First-principles data

Q: What does DD-PBE0 on HSE06 geometries give for O on N's site next to Zr on Al's site in wurtzite AlN (space group P63mc) (charge +1, spin 1/2, about Cs symmetry, nucleus: O with 3 Al at 1.88 to 1.92 Å and 1 Zr at 2.20 Å, part of the defect, 2.2 Å from the atom with the most spin)?
A: The isotropic hyperfine interaction with the oxygen-17 nucleus is -6.31 MHz, the ¹⁷O anisotropic hfi parameter (A∥ − a)/2 is -5.96 MHz, the ¹⁷O nuclear quadrupole coupling e²Qq/h is 1.63 MHz and the atomic spin population (Voronoi partitioning) is 0.066 electrons.

Q: What does RPBE at r2SCAN's lattice give for the aluminum-vacancy pair (Al_Si–Va_N) in β-Si3N4 (space group P6_3/m, No. 176) (charge -1, Cs symmetry, local vibrational mode: the highest of 2, mostly of atoms other than the defect's Al, in a phonon gap) (remark: its lab check passed, but had no case like this)?
A: The vibrational frequency in the harmonic approximation is 825 cm^-1.

Q: What does DFT-r2SCAN give for bromine trapped by the silicon vacancy in Si2 Ti1 (space group Cmcm, No. 63) (lowest-energy Si site, Br coordinated by 4 Ti and 8 Si)?
A: The Br vibrational energy ħω (lowest of three modes, frozen host lattice) is 18 meV, the Br vibrational energy ħω (middle of three modes, frozen host lattice) is 21 meV and the energy of the highest of the three local vibrational modes of Br in a frozen host lattice is 21 meV.

Task: estimate the r2SCAN+rVV10 result for EtOH adsorbed on bare Si(111), with adatoms and rest atoms (2×2) (molecular adsorption, coverage 0.65 nm⁻²) (remark: this method missed its lab check).
Answer: adsorption energy E_ads (negative = exothermic) -0.67 eV

Task: estimate the r2SCAN+rVV10 result for polar orthorhombic (Pca21) HfO2 with Ho on 12.5% of the cation sites and compensating vacancies on 3.12% of the O sites (stress-free, one quasi-random Hf28Ho4O62 cell, uniform polarization reversal with the polar and spacer layers swapping roles) (remark: this method missed its lab check; real films switch at far lower fields).
Answer: intrinsic coercive field from max. dE/dP along the path, forward switching 9.5 MV/cm and backward intrinsic coercive field (maximum-slope estimate from the switching path) 3.8 MV/cm

Task: estimate the DFT-PBEsol result for ZrO2 (space group P42/nmc) (tetragonal structure, in tension along [100], other stresses relaxed) (remark: the same calculation in r2SCAN missed its lab check; the functionals may not fail in the same way; in r2SCAN an instability sets in before the peak).
Answer: ideal tensile strength (first maximum of the true stress) 27.2 GPa

Q: What does optB86b-vdW give for a bilayer of α-In2Se3-type Ga2Te3 (fourfold side down) on α-In2Se3-type Ga2Te3 (fourfold side up) in AcBbA BaAcB stacking (anion positions in capital letters, lowest atomic plane first) (remark: not checked against measurements; rough, as the gap is nearly or fully closed; a layer's own planes slip at some shifts, so it may keep its form only by symmetry)?
A: The vacuum-aligned VBM (upper-side vacuum) is -5.223 eV and the E_CBM w.r.t. the vacuum above the top surface is -5.105 eV.

Q: What does rev-vdW-DF2 give for the decomposition of AlH(CH3)2* to Al(CH3)2* + H* over aluminum-terminated Al3Ti(110) with preadsorbed iodine (6.4 atoms/nm²) (in-plane cell area 1.4 nm²) (remark: the layer has a lower arrangement that the search missed; the barrier may be far too high, as the path may not begin at the reactant's lowest pose; counts from the reactant's rearranged layer; the top may be too high, as its layer is in a higher form than the reactant's)?
A: The length of the breaking Al-H bond in the transition state is 2.27 Å, the absolute value of the transition-state imaginary frequency, frozen slab is 66 cm^-1, the net QTAIM charge on the adsorbate in the transition state is 0.01 e and the change in forward activation energy on including zero-point energy is -0.06 eV.